First-principles data

CuAuGa2Al2 in P4mm, No. 99 / r2SCAN / volume 17.0 Å³ per atom
PaSn in Fm-3m, No. 225, non-spin-polarized / r²SCAN+rVV10 / shear modulus 38.3 GPa / Young's modulus 101 GPa
CuPdTe3 in P-3m1, No. 164 / r²SCAN+rVV10 / formation energy -0.23 eV per atom
La3MnFe2C6 in Amm2 / r2SCAN / density 6.30 g/cm³ / energy above competing phases 55 meV/atom / cohesive energy 6.06 eV/atom / states at Fermi level 0.27 per eV per atom
Y2V2O7 in Fd-3m / the RPA on the spins' coupling (on r²SCAN+U's orbitals) (remark: too small to rank the orders) / lead of parallel spins by the RPA 3 meV per magnetic atom
Sc2WO5 in Pmm2, No. 25 / r2SCAN / formation energy -2.95 eV per atom
Co3Ni4Cu in P4/mmm, No. 123 / r2SCAN (remark: the magnetic order is undecided) / largest atomic moment 2.00 μB / magnetisation 1.11 T / size of the spin polarisation at Fermi level 61 % / lead of parallel spins over the best other order 4 meV per magnetic atom
FeTaO4 in Pca2_1, No. 29 / r2SCAN / volume 11.0 Å³ per atom
FeIr3 in I-43m, No. 217 / r2SCAN / magnetic moment 0.68 μB per atom
TlBiTeSe in R-3m, No. 166 / r²SCAN+rVV10 / bulk modulus 39 GPa
SbB2O3F3 in P21 / r²SCAN+rVV10 / bulk modulus 36 GPa
ZnGa2SnN4 in Pmn2_1, No. 31, light: 520, lifetime: 1, gap: HSE06, bands: semilocal / HSE06, with r²SCAN's spin-orbit correction / calculated band gap in the cell 2.08 eV
FeGeTe3 in Pm, No. 6 / r²SCAN+rVV10 / calculated band gap 0.00 eV
1T-VS2 in P-3m1 / r²SCAN+D4 (remark: the magnetic order is undecided) / largest atomic moment 1.05 μB / magnetisation 0.22 T / size of the spin polarisation at Fermi level 69 % / lead of parallel spins over the best other order 3 meV per magnetic atom
Mn3RuGaSb5 in P6_3mc, No. 186 / r²SCAN+rVV10 / formation energy -0.14 eV per atom
Y2Cu5Bi in Pmm2, No. 25 / r2SCAN / formation energy -0.27 eV per atom